DFT results

| Compound | Space group | Functional | Result |
|---|---|---|---|
| NaTl₄In₅Se₁₀ | I4/m | the study of doping limits (r2SCAN+rVV10, against HSE06's band edges) | EC − EF at the n-type doping limit 0.41 eV; VBM-referenced Fermi energy at the hole-doping limit -0.54 eV |
| Cs₈NaLi₃Ge₁₂As₄ | R3 | the study of doping limits (r2SCAN, against HSE06's band edges) | EC − EF at the n-type doping limit 0.70 eV |
| GeAs₄Te₇ | P-3m1 | the study of doping limits (r2SCAN+rVV10, against HSE06's band edges) | EC − EF at the n-type doping limit 0.55 eV; VBM-referenced Fermi energy at the hole-doping limit -0.02 eV |
| LiAgZn₄Al₂O₈ | Pc | the study of doping limits (r2SCAN, against HSE06's band edges) | EC − EF at the n-type doping limit 1.04 eV; VBM-referenced Fermi energy at the hole-doping limit 1.57 eV; lower of the two doping limits, each measured into the gap from its band edge 1.04 eV |